Computed values

[r2SCAN+U+rVV10] Fe3H9S2O15 in P1: total magnetic moment per atom = 0.00 Bohr magnetons per atom
[r²SCAN] CaSn(BO3)2 in R-3: total magnetic moment per atom = 0.00 Bohr magnetons per atom
[r2SCAN+rVV10] CoThI in P-3m1: total magnetic moment per atom = 0.00 Bohr magnetons per atom
[r²SCAN] Ti3GeN2 in P6_3/mmc: total magnetic moment per atom = 0.00 Bohr magnetons per atom
[r2SCAN+U+rVV10] NaCuZn2F7 in C2/c (remark: the magnetic order is undecided): total magnetic moment per atom = 0.00 Bohr magnetons per atom
[GGA-PBEsol] Ni2SbTe in P-6m2: total magnetic moment per atom = 0.00 Bohr magnetons per atom
[r²SCAN] Ti6Ga2N in P-3m1: total magnetic moment per atom = 0.00 Bohr magnetons per atom
[r2SCANh] ZrRhSb in P6_3/mmc: total magnetic moment per atom = 0.05 Bohr magnetons per atom
[r2SCAN+U] Y2MnFeO6 in P21/c: total magnetic moment per atom = 0.00 Bohr magnetons per atom
[r²SCAN] YSc3O in P2_1/c: total magnetic moment per atom = 0.00 Bohr magnetons per atom
[r2SCAN+rVV10] CdAl4Sb4S in R3m: total magnetic moment per atom = 0.00 Bohr magnetons per atom
[DFT-LDA] LaNiSb in P6_3/mmc: total magnetic moment per atom = 0.00 Bohr magnetons per atom
[r²SCAN] Mg3MnTe4 in P-4m2: total magnetic moment per atom = 0.00 Bohr magnetons per atom
[r²SCAN] Y3NiGaS7 in P6_3: total magnetic moment per atom = 0.00 Bohr magnetons per atom
[r2SCAN+U+rVV10] Cu4Mo5O17 in P-1: total magnetic moment per atom = 0.00 Bohr magnetons per atom
[r2SCAN+rVV10] CsK2Sb in Fm-3m: total magnetic moment per atom = 0.00 Bohr magnetons per atom
[r²SCAN] ZrAl2Ge in I4/mmm: total magnetic moment per atom = 0.00 Bohr magnetons per atom
[r²SCAN] BiInSeS2 in P2_1/m: total magnetic moment per atom = 0.00 Bohr magnetons per atom
[r²SCAN] Cs3AuGe4 in Pmmn: total magnetic moment per atom = 0.00 Bohr magnetons per atom
[r²SCAN] Nb3P2 in Pnma: total magnetic moment per atom = 0.00 Bohr magnetons per atom
[r2SCAN+rVV10] AcP (actinium phosphide) in P6_3/mmc: total magnetic moment per atom = 0.00 Bohr magnetons per atom
[r²SCAN] Fe5NiB2 in I4/mcm: total magnetic moment per atom = 1.64 Bohr magnetons per atom
[r²SCAN] NaInS2 in R-3m: total magnetic moment per atom = 0.00 Bohr magnetons per atom
[r²SCAN] Hf3Cu2Ga4 in Cm: total magnetic moment per atom = 0.00 Bohr magnetons per atom